Formula	Symmetry	System	Functional	Remark	Formation energy [eV per atom]
monoclinic Y2Sc3InAl2N8	Pm	-	vdW-DF	doubtful: it includes the strain energy of another functional's geometry	-1.55
trigonal zirconium(IV) telluride	P-3m1	2D form, layer count 1	optB88-vdW	doubtful: it includes the strain energy of another functional's geometry	-0.80
tetragonal Cu3MgCd2P4 (copper magnesium cadmium phosphide)	P-42m	-	SevenNet-0 (machine-learned potential)	-	-0.06
orthorhombic Cs3HF2	Immm	-	LDA	-	-2.17
Pb3SiGe2Cl18	R32	-	PBE	doubtful: it includes the strain energy of another functional's geometry	-0.98
orthorhombic W3GeSi5	Fmm2	-	r²SCAN+SOC	doubtful: it includes the strain energy of another functional's geometry	-0.20
tetragonal SrCaPb2Ti4O12	I4/mmm	-	SevenNet-l3i5 (machine-learned potential)	-	-2.70
hexagonal TiTaSi2 (titanium tantalum silicide)	P-6m2	-	PBEsol	-	-0.45
hexagonal intermetallic La7Sc	P-6m2	-	vdW-DF-C09	doubtful: it includes the strain energy of another functional's geometry	0.08
orthorhombic MgZnSiS4	Imma	-	r2SCAN	-	-0.88
orthorhombic GeSiO4	C2221	-	PBEsol	-	-2.24
HfZrCN	Pmn21	-	MACE-MPA-0 (machine-learned potential)	-	-1.32